formula, space group, system, theory, slip vector length [Å]
Nb (niobium), #229, "shear displacement of 1/2[1-11] across the (110) slip plane, ε_zz = −3% (z ∥ plane normal), enthalpy at the corresponding fixed σ_zz", DFT (r2SCAN), 2.861
BAs (boron arsenide), #216, "shear displacement of 1/2[1-10] across the (111) slip plane, shuffle set, 3% compressive strain normal to the slip plane, including work against the constant normal stress", DFT (r2SCAN), 3.383
PdSi, Pnma, "slip by [010] on (101), between atomic planes 1.55 Å apart, axes b < a < c", DFT (r2SCAN), 3.446
NiSi (nickel monosilicide), #62, "slip along [001] on the (010) plane, slip between adjacent atomic layers 1.67 Å apart, cell setting with b < a < c", DFT (r2SCAN), 5.570
NiAl (nickel monoaluminide), #221, "slip along [001] on the (110) plane, ε_∥ = −2% (biaxial, in-plane, tension positive)", DFT (r2SCAN), 2.807
BeTe (beryllium telluride), #216, "shear displacement of 1/2[110] across the (001) slip plane, interplanar spacing 1.42 Å at the slip plane", DFT (r2SCAN), 4.001
TaC (tantalum carbide), #225, shear displacement of 1/2[1-10] across the (110) slip plane, DFT (r2SCAN), 3.155
In, I4/mmm, slip by 1/2[11-1] on (011), DFT (r2SCAN), 3.398
GaP (gallium phosphide), #216, "shear displacement of 1/6[11-2] across the (111) slip plane, glide-set plane neighbouring an intrinsic fault, as for twin growth", DFT (r2SCAN), 2.226
WSi2 (tungsten disilicide), #139, "slip along [100] on the (011) plane, interplanar spacing 0.98 Å at the slip plane", DFT (r2SCAN), 3.211
Si (silicon), #194, "slip along [0001] on the (10-10) plane, interplanar spacing 2.21 Å at the slip plane", DFT (r2SCAN), 6.342
Ga2O3, R-3c, "slip by 1/3[20-2-1] on (01-12), between atomic planes 1.43 Å apart", DFT (r2SCAN), 7.295